DFT results

[hybrid DFT (HSE06)] BaScCuSe3 in Cmcm, #63, Pb incorporated on the Cu sublattice (PbCu), dopant: Pb, 16.7%: calculated largest energy gap near the Fermi level = 1.244 eV, calculated HOMO-LUMO energy gap ΔE_HL = 0.000 eV
[r²SCAN+SOC] HfTiN in P3m1, #156, neutral vacancy on the Hf sublattice (VHf), 27-atom supercell: density of electronic states g(E) within roughly 0.4 eV on either side of the Fermi level = 0.702 states/eV per atom
[DFT (LDA)] Ba2NiBiO6 in Fm-3m, #225, Ge incorporated on the Ni sublattice (GeNi), 1-in-4 replacement (remark: doubtful: it includes the strain energy of another functional's geometry): substitution energy = -3.3 eV
[DFT (LDA)] ordered Cd0.125Hg0.375Zn0.5Te in Pmm2, #25, neutral vacancy on the Te sublattice (VTe) (next to 4 Zn), supercell size: 32 atoms, reference: pure elements (remark: doubtful: it includes the strain energy of another functional's geometry): E_form = 3.5 eV
[DFT (r2SCAN)] MnFe4Co in P3m1, neutral Mn-on-Co antisite, 54-atom cell: density of electronic states g(E) within roughly 0.4 eV on either side of the Fermi level = 1.262 states/eV per atom
[DFT (r2SCAN)] ordered Hf0.5Zr0.5Sb0.5As0.5 in P-3m1, #164, P incorporated on the As sublattice (PAs) (next to 6 Zr), 1-in-8 replacement: density of electronic states g(E) within roughly 0.4 eV on either side of the Fermi level = 0.292 states/eV per atom
[hybrid DFT (HSE06)] MnFeSi2 in Fm-3m, #225, Ni incorporated on the Mn sublattice (NiMn), 1-in-8 replacement: substitution energy = -3.1 eV
[hybrid DFT (HSE06)] Zr4GeC2As, (11-20)-oriented slab, with a thickness of about 8 Å: density of electronic states g(E) within roughly 0.2 eV on either side of the Fermi level = 0.287 states/eV per atom
[MS2] SrCaScCuO6 in F-43m, #216 (remark: doubtful: it includes the strain energy of another functional's geometry): formation energy = -2.1 eV per atom
[HSE06+D3(BJ)] PtV2Se6 in C2/m, sheet, 1 layer (remark: doubtful: it includes the strain energy of another functional's geometry): formation energy = -0.5 eV per atom
[r²SCAN+D3(BJ)+SOC] Zr4RhGa (100) surface in I422, #97, 13.3 Å thick film (remark: doubtful: it includes the strain energy of another functional's geometry): surface energy σ = 2.3 J/m2
[MS-B86bl] CaAu7 in Fm-3m, neutral Au vacancy (next to 12 Au), 32-atom cell: density of electronic states g(E) within roughly 0.4 eV on either side of the Fermi level = 0.342 states/eV per atom
[DFT-PBEsol] SrYAgSe3 in P21/m, (010) surface, 8.2 Å film: average nearest-neighbor distance ⟨d_NN⟩ = 2.684 Å, height difference between the highest and lowest nuclei in the film = 7.929 Å, minimum nearest-neighbour distance = 2.506 Å
[MACE-MPA-0 (machine-learned potential)] Ir3Pt in C2/m, #12, Ag incorporated on the Pt sublattice (AgPt), 1-in-9 replacement: substitution energy = 0.6 eV
[PBEsol+DMFT] Mg3Ir2RhGa3 (10-10) surface in P-62m, #189, 6.3 Å thick film: calculated energy gap = 0.0 eV
[HISS] Pd4Cu3Ga2, (10-10)-oriented slab, ~7 Å thick, indexed on the ordered crystal's axes, outermost Cu replaced by Mn: calculated energy gap = 0.0 eV
[AM05] Sc2PAs in P4/mmm: density of electronic states g(E) within roughly 0.4 eV on either side of the Fermi level = 0.146 states/eV per atom
[hybrid DFT (HSE06)] TiVO4 in C2/m, #12: formation energy = -2.9 eV per atom
[DFT-PBEsol] TiPd in P4/mmm, #123, Co incorporated on the Pd sublattice (CoPd), 1-in-16 replacement: density of electronic states g(E) within roughly 0.4 eV on either side of the Fermi level = 1.149 states/eV per atom
[DFT (r2SCAN)] Ta5VC3 in P3m1, #156: unit cell dimension a = 3.082 Å, lattice parameter c = 14.60 Å
[PET-OMAD-S (machine-learned potential)] Mg5Zr2Ta2 in Immm, #71: cell volume per atom = 21 A^3/atom
[DFT (r2SCAN)] CaPd2Sn (100) surface in Pna2_1, #33, 11.2 Å thick film: density of electronic states g(E) within roughly 0.2 eV on either side of the Fermi level = 0.536 states/eV per atom
[MACE-MPA-0 (machine-learned potential)] BaPd2Ga (11-20) surface in P6_3/mmc, #194, 8.8 Å thick film: surface energy σ = 0.7 J/m2
[r²SCAN+D3(BJ)] NbSn2Se6 in C2/m, #12: density of electronic states g(E) within roughly 0.4 eV on either side of the Fermi level = 0.276 states/eV per atom